Simulation summary

[DFT (PBEsol)] Au: density = 19.24 g/cm³, mean distance to the nearest neighbour = 2.886 Å, lattice constant a = 4.082 Å, mean distance from the Au site to its 12 nearest neighbours = 2.886 Å [experiment: density 19.3 g/cm³ (fc cubic, 293 K), a = 4.079 Å (fcc, 298 K, X-ray diffraction)]
[r2SCAN+D3(BJ)] BiSbSe2Te in Cm: density = 6.841 g/cm³, mean distance to the nearest neighbour = 2.908 Å, lattice constant a = 20.01 Å, lattice constant b = 4.165 Å, lattice constant c = 7.230 Å, β of the conventional cell = 96.87 °
[r2SCAN meta-GGA] TiSe in Pm-3m: density = 6.441 g/cm³, mean distance to the nearest neighbour = 2.769 Å, lattice constant a = 3.198 Å, mean distance from the Se site to its 2 nearest neighbours = 2.769 Å
[r2SCAN meta-GGA] tetragonal Pd2MgCu3 in P4/mmm: density = 8.620 g/cm³, mean distance to the nearest neighbour = 2.598 Å, lattice constant a = 3.120 Å, lattice constant c = 8.465 Å, mean distance from the Mg site to its 8 nearest neighbours = 2.665 Å
[HSE06 hybrid DFT] Sr2LaTaO6 in R-3: density = 6.460 g/cm³, mean distance to the nearest neighbour = 2.136 Å, lattice constant a = 6.051 Å, lattice constant c = 14.38 Å, mean distance from the Sr site to its 6 nearest neighbours = 2.621 Å
[r2SCAN meta-GGA] TiV3 in P4/mmm: density = 5.878 g/cm³, mean distance to the nearest neighbour = 2.641 Å, lattice constant a = 4.315 Å, lattice constant c = 3.045 Å, mean distance from the V site to its 8 nearest neighbours = 2.641 Å
[r2SCAN meta-GGA] orthorhombic La2NiZn in Amm2: density = 6.525 g/cm³, mean distance to the nearest neighbour = 2.786 Å, lattice constant a = 4.560 Å, lattice constant b = 3.926 Å, lattice constant c = 11.42 Å, mean distance from the La site to its 7 nearest neighbours = 3.136 Å
[DFT (PBEsol)] MnFe2Ni3 in P4/mmm: density = 8.411 g/cm³, mean distance to the nearest neighbour = 2.445 Å, lattice constant a = 2.953 Å, lattice constant c = 7.758 Å, mean distance from the Ni site to its first shell of neighbours = 2.585 Å
[r2SCAN meta-GGA] monoclinic Sr4Ca2P3At3 in C2/m: density = 4.636 g/cm³, mean distance to the nearest neighbour = 3.093 Å, lattice constant a = 7.769 Å, lattice constant b = 13.46 Å, lattice constant c = 8.332 Å, β of the conventional cell = 108.4 °
[r2SCAN meta-GGA] Ba2LaAsO6 in C2/m: density = 6.524 g/cm³, mean distance to the nearest neighbour = 2.131 Å, lattice constant a = 10.30 Å, lattice constant b = 5.947 Å, lattice constant c = 5.947 Å, β of the conventional cell = 125.3 °
[r2SCAN meta-GGA] tetragonal Sr2BiBr2 in I4/mmm: density = 4.945 g/cm³, mean distance to the nearest neighbour = 3.241 Å, lattice constant a = 4.757 Å, lattice constant c = 16.15 Å, mean distance from the Br site to its 4 nearest neighbours = 3.058 Å
[r2SCAN+D3(BJ)] Sn5GeAs6 in Cm: density = 5.680 g/cm³, mean distance to the nearest neighbour = 2.597 Å, lattice constant a = 16.37 Å, lattice constant b = 4.018 Å, lattice constant c = 10.03 Å, β of the conventional cell = 98.68 °
[DFT (PBEsol)] monoclinic SrScTe3 in C2/m: density = 4.872 g/cm³, mean distance to the nearest neighbour = 2.909 Å, lattice constant a = 15.43 Å, lattice constant b = 5.679 Å, lattice constant c = 8.225 Å, β of the conventional cell = 102.8 °
[r2SCAN meta-GGA] monoclinic Al2Te3Se2 in Cm: density = 4.642 g/cm³, mean distance to the nearest neighbour = 2.545 Å, lattice constant a = 11.09 Å, lattice constant b = 6.780 Å, lattice constant c = 7.874 Å, β of the conventional cell = 134.1 °
[r2SCAN meta-GGA] rhombohedral NiCoS2 in R-3m: density = 4.903 g/cm³, mean distance to the nearest neighbour = 2.150 Å, lattice constant a = 3.274 Å, lattice constant c = 19.89 Å, mean distance from the S site to its 4 nearest neighbours = 2.207 Å
[DFT (PBEsol)] Mn3Ni2 in Immm: density = 8.988 g/cm³, mean distance to the nearest neighbour = 2.245 Å, lattice constant a = 2.412 Å, lattice constant b = 3.919 Å, lattice constant c = 11.03 Å, mean distance from the Mn site to its 14 nearest neighbours = 2.574 Å
[r2SCAN meta-GGA] tetragonal Ta4RhAu3 in I4/mmm: density = 17.57 g/cm³, mean distance to the nearest neighbour = 2.829 Å, lattice constant a = 5.658 Å, lattice constant c = 8.369 Å, mean distance from Rh to its 12 nearest neighbours = 2.873 Å, mean distance from Au to its 12 nearest neighbours = 2.873 Å
[HSE06 hybrid DFT] monoclinic Cu4Zr2Se3S3 in Cm: density = 5.198 g/cm³, mean distance to the nearest neighbour = 2.348 Å, lattice constant a = 19.06 Å, lattice constant b = 3.823 Å, lattice constant c = 6.804 Å, β of the conventional cell = 97.24 °
[r2SCAN meta-GGA] trigonal GaSiIO6 in P312: density = 5.911 g/cm³, mean distance to the nearest neighbour = 1.878 Å, lattice constant a = 4.980 Å, lattice constant c = 4.194 Å, mean distance from the Si site to its 6 nearest neighbours = 1.828 Å
[r2SCAN meta-GGA] tetragonal CaIn3Zn in I4mm: density = 6.032 g/cm³, mean distance to the nearest neighbour = 2.815 Å, lattice constant a = 4.522 Å, lattice constant c = 12.12 Å, mean distance from the In site to its first shell of neighbours = 3.001 Å
[r2SCAN meta-GGA] cubic Cr6AlGaN2 in Fm-3m: density = 6.632 g/cm³, mean distance to the nearest neighbour = 2.055 Å, lattice constant a = 7.591 Å, mean distance from the Cr site to its 2 nearest neighbours = 1.898 Å
[r2SCAN+D3(BJ)] trigonal TiTaCSe2 in P3m1: density = 7.921 g/cm³, mean distance to the nearest neighbour = 2.359 Å, lattice constant a = 3.287 Å, lattice constant c = 8.935 Å, mean distance from the Ti site to its 3 nearest neighbours = 2.238 Å
[r2SCAN meta-GGA] cubic Ti6AgAu in Pm-3: density = 7.415 g/cm³, mean distance to the nearest neighbour = 2.613 Å, lattice constant a = 5.099 Å, mean distance from Au to its 12 nearest neighbours = 2.847 Å, mean distance from Ag to its 12 nearest neighbours = 2.854 Å
[r2SCAN meta-GGA] rhombohedral GaIn4As3Sb2 in R3m: density = 5.539 g/cm³, mean distance to the nearest neighbour = 2.628 Å, lattice constant a = 4.388 Å, lattice constant c = 53.79 Å, mean distance from the In site to its 4 nearest neighbours = 2.706 Å